Simulation summary

crystal; symmetry; method; result
RbK(BH4)2; R-3m; DFT (r2SCAN); "hole mass (in the ab plane) 5.1 m_e; hole mass (along c) 8.7 m_e"
monoclinic LiSO3F; C2/m, No. 12; r2SCAN+rVV10; "hole mass (at 2° from a) 8.2 m_e; hole mass (along b) 8.8 m_e; hole mass (at 2° from the normal to the ab plane) 19 m_e"
monoclinic PbN2Cl2; C2/m, No. 12; r2SCAN+rVV10; "hole mass (along a) 1.7 m_e; hole mass (along b) 1.8 m_e"
orthorhombic Y5Si3N9; Cmce, No. 64; DFT (r2SCAN); "hole mass (along a) 0.69 m_e; hole mass (along b) 1.4 m_e; hole mass (along c) 6.3 m_e"